PBE+D3 gives rhombohedral Sb₂Te₃ [#166] (at 6 gigapascals) a lowest q = 0 optical phonon frequency ν_opt (minus sign if imaginary) of 67.77 cm^-1.
PBE+D3(BJ) gives trigonal HfTiSSe₃ [#156] a lowest q = 0 optical phonon frequency ν_opt (minus sign if imaginary) of 32.55 cm^-1.
GFN1-xTB (tight binding) gives wurtzite SiC ((0001) in-plane biaxial strain of +0.75%) a lowest q = 0 optical phonon frequency ν_opt (minus sign if imaginary) of 231.3 cm^-1.
SevenNet-0 (machine-learned potential) predicts that B2 MgAg [#221] (biaxially strained by +1.5% in the (111) plane, cell otherwise fixed) has a lowest q = 0 optical phonon frequency ν_opt (minus sign if imaginary) of 159.4 cm^-1.
rVV10 gives hexagonal MoSeTe [#187] ((0001) in-plane biaxial strain of -4.5%) a lowest q = 0 optical phonon frequency ν_opt (minus sign if imaginary) of 24.01 cm^-1.
GGA-PBEsol gives an ultrathin sheet of MoS₂ (uniaxial ε = +3% along the shortest lattice translation) a lowest q = 0 optical phonon frequency ν_opt (minus sign if imaginary) of 279.6 cm^-1.
MACE-MPA-0+D3(BJ) (machine-learned potential) gives half-Heusler LuNiBi ((001) in-plane biaxial strain of -0.5%) a lowest q = 0 optical phonon frequency ν_opt (minus sign if imaginary) of 134.2 cm^-1.
MACE-MPA-0 (machine-learned potential) predicts that wurtzite CdO [P63mc] has a lowest q = 0 optical phonon frequency ν_opt (minus sign if imaginary) of 55.08 cm^-1.
GGA-PBEsol gives BaPO2I [Cmcm] a lowest q = 0 optical phonon frequency ν_opt (minus sign if imaginary) of -204.5 cm^-1.
GGA-PBEsol predicts that trigonal WSi₃C₄ [#156] has a lowest q = 0 optical phonon frequency ν_opt (minus sign if imaginary) of 49.83 cm^-1.
r²SCAN predicts that tetragonal ordered Zn₀.₅Cd₀.₅Te [#115] ((001) in-plane biaxial strain of +1.2%) has a lowest q = 0 optical phonon frequency ν_opt (minus sign if imaginary) of 46.23 cm^-1.
DFT-LDA predicts that rutile HfO₂ [#136] (biaxially strained by +3% in the (001) plane, cell otherwise fixed) has a lowest q = 0 optical phonon frequency ν_opt (minus sign if imaginary) of 95.74 cm^-1.
PET-OMAD-S (machine-learned potential) gives trigonal HfGeCSi [#156] a lowest q = 0 optical phonon frequency ν_opt (minus sign if imaginary) of 107.2 cm^-1.
PET-MAD-S 1.6 (machine-learned potential) gives hcp Ir [#194] ((0001) in-plane biaxial strain of +1%) a lowest q = 0 optical phonon frequency ν_opt (minus sign if imaginary) of 102.0 cm^-1.
DFT-LDA gives an ultrathin sheet of ScSbSe₂Te (biaxially strained in plane by +2%) a lowest q = 0 optical phonon frequency ν_opt (minus sign if imaginary) of 51.40 cm^-1.
GGA-PBE gives tetragonal AlSi₂NbO₈ [#119] a lowest q = 0 optical phonon frequency ν_opt (minus sign if imaginary) of -77.75 cm^-1, a ⟨ε∞⟩ of 4.445, a mean long-wavelength refractive index of 2.108 and a birefringence (ne − no) of 0.082.
rev-vdW-DF2 gives 2H-WSe₂ ((0001) in-plane biaxial strain of -0.75%) a lowest q = 0 optical phonon frequency ν_opt (minus sign if imaginary) of 14.83 cm^-1.
SevenNet-l3i5 (machine-learned potential) gives rhombohedral BiRuFe₂O₆ [#146] a lowest q = 0 optical phonon frequency ν_opt (minus sign if imaginary) of 98.01 cm^-1.
PET-OMat-S (machine-learned potential) gives TiO2 [P42/nmc] (on the lattice of ZrO2) a lowest q = 0 optical phonon frequency ν_opt (minus sign if imaginary) of -150.2 cm^-1.
PBE+D3(BJ) gives an ultrathin sheet of Al₄TeSe₂S (uniaxial ΔL/L0 = +4% along the in-plane direction orthogonal to a shortest lattice vector) a lowest q = 0 optical phonon frequency ν_opt (minus sign if imaginary) of 57.88 cm^-1.
PET-OMAD-S (machine-learned potential) gives hexagonal Zr₃WN₄ [#187] a lowest q = 0 optical phonon frequency ν_opt (minus sign if imaginary) of 87.87 cm^-1.
GGA-PBEsol predicts that monoclinic Al₄PAs₂Sb [#6] ((010) in-plane biaxial strain of -1.5%) has a lowest q = 0 optical phonon frequency ν_opt (minus sign if imaginary) of 46.42 cm^-1.
PET-MAD-S 1.6 (machine-learned potential) predicts that CuAl2-type Pb₂Au has a lowest q = 0 optical phonon frequency ν_opt (minus sign if imaginary) of 24.71 cm^-1.
PBE+D3(BJ) gives SbNbS4 [P-6m2] (-1% biaxial strain in the (0001) plane) a lowest q = 0 optical phonon frequency ν_opt (minus sign if imaginary) of 22.54 cm^-1.
PBE+D3 gives rutile SnO₂ [#136] ((001) in-plane biaxial strain of +3%) a lowest q = 0 optical phonon frequency ν_opt (minus sign if imaginary) of 118.9 cm^-1.
SevenNet-l3i5 (machine-learned potential) gives MgCd3Cu2O6 [P3m1] a lowest q = 0 optical phonon frequency ν_opt (minus sign if imaginary) of -36.17 cm^-1.
PET-OMAD-S (machine-learned potential) gives trigonal PdPtSbAs [#156] a lowest q = 0 optical phonon frequency ν_opt (minus sign if imaginary) of 67.02 cm^-1.
GGA-PBEsol gives monoclinic ordered Ge₀.₂₅Si₀.₇₅O₂ [#12] ((100) in-plane biaxial strain of -1%) a lowest q = 0 optical phonon frequency ν_opt (minus sign if imaginary) of 198.3 cm^-1, a ⟨ε∞⟩ of 3.635 and a mean long-wavelength refractive index of 1.907.
GFN1-xTB (tight binding) predicts that monoclinic ZrSSe [#12] (+0.75% uniaxial strain parallel to [010]) (remark: doubtful: it relaxed to a cell whose proportions differ from the given one's by over 8%) has a lowest q = 0 optical phonon frequency ν_opt (minus sign if imaginary) of 52.15 cm^-1.
MEAM (force field) gives cubic CoAl₃ [#221] (-1.5% uniaxial strain parallel to [111]) a lowest q = 0 optical phonon frequency ν_opt (minus sign if imaginary) of 187.4 cm^-1.
DFT-LDA gives trigonal ordered HgS₀.₅Se₀.₅ [#156] ((0001) in-plane biaxial strain of +2.4%) a lowest q = 0 optical phonon frequency ν_opt (minus sign if imaginary) of 20.26 cm^-1.
GGA-PBEsol predicts that tetragonal In₃GaAl₂Sb₆ [#115] has a lowest q = 0 optical phonon frequency ν_opt (minus sign if imaginary) of 33.49 cm^-1.